{"compound": "a-TiO2", "system": "one Ne atom, at one cell's bottleneck, in a ring of 5 Ti and 5 O atoms, centred 1.64 Å from the nearest atom of the undisturbed glass, closest contact Ne to O 2.23 Å", "method": "transition-state theory on r²SCAN+rVV10", "remark": "not checked against measurements; a learned potential made the glass; uncertain by an order of magnitude or more; a real film may be far more permeable", "decimal logarithm of the permeability P (mol m⁻¹ s⁻¹ Pa⁻¹) of that simulation cell in the dilute-gas limit at 25 °C": -40.8, "decimal logarithm of the permeability P (mol m⁻¹ s⁻¹ Pa⁻¹) of that simulation cell in the dilute-gas limit at 200 °C": -30.9, "decimal logarithm of the permeability P (mol m⁻¹ s⁻¹ Pa⁻¹) of that simulation cell in the dilute-gas limit at 400 °C": -25.9}
{"compound": "clean Ag(111)", "system": "etch step SF6(g) → 3 F (each on 2 Ag) + SF3 (near the surface, with no covalent bond to it), where the SF3 is held as a cation (SF6 breaking its S-F bond), 1.15 nm² cell", "method": "r²SCAN+rVV10", "remark": "not checked against measurements", "adsorption energy before reaction (negative if bound) [eV]": -0.27, "reaction energy relative to the separated reactants [eV]": -1.74}
{"compound": "La-substituted wurtzite Al0.67Sc0.33N (16.7% cation-site substitution)", "system": "(0001) film at +3% biaxial strain, one quasi-random Al24Sc16La8N48 cell, uniform polarization reversal through the layered hexagonal structure", "method": "DFT-r2SCAN", "remark": "not checked against measurements", "transition-state energy for polarization switching, relative to the initial polar state [meV per formula unit]": 149.9, "relative energy of the reversed state (initial state = 0, dopants not redistributed) [meV per formula unit]": 11.1, "½ΔP on switching, c-axis component [μC cm⁻²]": 78.2}
{"compound": "the gas-phase dissociation SiHBrI2 → SiHI2 + Br", "method": "PBE0-D3(BJ)//ωB97X-D3(BJ)", "remark": "not checked against measurements", "bond dissociation energy at 0 K [eV]": 3.68}
{"compound": "monoclinic HfO2", "space_group": "P21/c", "system": "threefold O site", "method": "DFT-HSE06", "d(O–O) to the nearest O [angstrom]": 2.52, "k_stretch(O–O) for the nearest O [eV/Å²]": 5.0, "pair distance r(O–O) for the 2nd closest O atom [angstrom]": 2.55, "O–O stretching force constant for the 2nd nearest O neighbor [eV/Å²]": 5.0}
{"compound": "rutile-phase TiO2 doped substitutionally with 1 Al in place of Ti and interstitially with 1 H per 8 formula units", "system": "lowest arrangement found, (101) film clamped to the lattice of SnO2, space group P1, the ideal rutile cell's axes, single domain at 0 K and fixed strain", "method": "DFT (LDA)", "remark": "the same calculation in r2SCAN+rVV10 missed its lab check; for one orientation of the dopants; the cell is polar, so this may be a frozen ferroelectric's response; r2SCAN+rVV10 missed a lab check of how strain shifts anatase's soft mode; undoped rutile TiO2 comes out much too soft", "field-induced polarization perpendicular to the film at 1 MV/cm, for the softer field polarity [μC cm⁻²]": 6.40, "electrostatic energy density stored at 1 MV/cm in the dielectrically softer direction along the film normal [J/cm³]": 3.22}
{"compound": "CH3CH(CH3)CH3 adsorbed on Al/Ni-terminated NiAl(110)", "method": "detailed balance with unit sticking on rev-vdW-DF2", "remark": "this method missed its lab check on binding energies", "desorption rate constant at 200 °C, log10(k/s⁻¹)": 11.7, "desorption rate constant at 300 °C, log10(k/s⁻¹)": 12.3, "desorption rate constant at 400 °C, log10(k/s⁻¹)": 12.6}
{"compound": "ionizing collision of an electron with a free BH3(NH3) molecule producing BH2(NH3) + H⁺ + 2e", "method": "CCSD(T)//ωB97X-D3(BJ)", "remark": "not checked against measurements", "thermodynamic threshold (T = 0 K) [eV]": 17.93}
{"compound": "surface reaction cyclo[CH2CHCHCHCHCH](ads) → C6H6(ads) + H(ads) on Ru(10-11)", "method": "optB88-vdW//rev-vdW-DF2", "remark": "not checked against measurements", "surface reaction energy ΔE, each adsorbate in its own cell [eV]": -0.66}
{"compound": "gas-phase oxidative addition CoCp(CO) + CH3OH → CoH(CH3O)Cp(CO)", "method": "ωB97M-V//ωB97X-D3(BJ)", "remark": "this method missed its lab check on activation energies", "activation enthalpy ΔH‡ at 298 K for the singlet pathway from isolated reactants [kJ mol⁻¹]": 100.9}
{"compound": "MgAu2Ga", "space_group": "P63/mmc", "system": "averaged over orientations, single crystal with fully diffuse surfaces", "method": "r²SCAN + SOC + a Boltzmann size-effect model", "remark": "not checked against measurements; its bulk resistivity comes from a calculation that missed its lab check", "resistivity of a 5 nm wide square wire at 295 K [μΩ cm]": 47.7, "resistivity of a 10 nm wide square wire at 295 K [μΩ cm]": 29.7, "resistivity of a 20 nm wide square wire at 295 K [μΩ cm]": 20.5, "resistivity of a 50 nm wide square wire at 295 K [μΩ cm]": 15.1}
{"compound": "interstitial H in amorphous InGaZnO4 of low density (4.75 g/cm³)", "system": "168-atom sample no. 4", "method": "HSE06 + transition-state theory with r²SCAN prefactors", "remark": "a learned potential made the glass; the activation energy is too high, to judge by measurements", "log10 defect diffusivity (cm²/s), 100 °C, E_F at conduction band minimum, trapping at q = -1": -19.9, "log10 defect diffusivity (cm²/s), 200 °C, E_F at conduction band minimum, trapping at q = -1": -15.9, "log10 defect diffusivity (cm²/s), 300 °C, E_F at conduction band minimum, trapping at q = -1": -13.4, "log10 defect diffusivity (cm²/s), 400 °C, E_F at conduction band minimum, trapping at q = -1": -11.7}